Calculated properties

| Crystal | Symmetry | Case | Theory | Remark | Result |
|---|---|---|---|---|---|
| Hg4 Se5 Te1 Zn2 | P3m1 | (10$\bar{1}$0) biaxial strain, ε = +3% | PET-MAD-S 1.6 (machine-learned potential) | - | lowest Γ-point phonon frequency excluding acoustic modes (imaginary reported as negative) 17.75 1/cm |
| Dy1 P2 Ru2 | I4/mmm | - | GGA-PBEsol | - | average volume per atom 15.2 A^3/atom |
| As1 Bi1 Hg1 Sn1 | I2$_{1}$2$_{1}$2$_{1}$ | - | r²SCAN | without LO-TO splitting | ω$_{max}$(Γ) 195 1/cm |
| Ir4 P4 Se3 Te1 | R3 | - | HSE | - | calculated density 10.37 g/cm3; avg. NN distance r$_{NN}$ 2.350 Å; lattice parameter a 8.325 Å; cell parameter along the c axis 10.06 Å; mean distance between the phosphorus site and the 4 closest atoms 2.367 Å |